Computed values

NiAg₂Cu₂Ir₂ (Cm, #8)
functional: DFT-HSE06
remark: doubtful: the cell and its end members may not have kept one structure
energy of mixing from NiAg2Cu4 and NiAg2Ir4 in the Cm structure: 105.8 meV/atom